Calculated properties

| Formula | Symmetry | Case | Theory | Remark | Result |
|---|---|---|---|---|---|
| Mo2Ru | #139 | cell parameters taken from Ta2Ru | BEEF-vdW | - | ρ0λ within the basal plane 5.021 10⁻¹⁶ Ω m² |
| In3BPSb3 | #160 | - | r²SCAN | - | formation enthalpy 0.1 eV per atom |
| VS | Pnma | +1% biaxial strain in the (001) plane | GGA-PBEsol | - | average DOS within approximately ±0.2 eV of the Fermi level 0.911 states/eV per atom; energy difference ΔE with respect to the unstrained lattice 2.218 meV/atom; avg. in-plane stress (+ = tension) 2.717 GPa |
| SnCl3 | C2/m | at 2 GPa | HSE06+D3 | doubtful: the cells may differ in a second way, such as a distortion that only some of them made, so their differences needn't come from the stated change | calculated band gap 3.7 eV |
| RbK2Ag3Sb2 | #166 | - | PET-MAD-S 1.6 (machine-learned potential) | - | mean atomic volume 32 A^3/atom |
| BeB2C2 | #58 | - | GGA-PBEsol | without LO-TO splitting | highest-frequency Γ mode without LO–TO splitting 1235 cm^-1 |
| ZrTiOSe | P-6m2 | - | HISS | - | average DOS within approximately ±0.2 eV of the Fermi level 0.523 states/eV per atom |
| Mg2Zn3S2Te3 | #160 | - | r2SCAN+rVV10 | - | hole effective mass (harmonic mean over directions) 0.325 mₑ |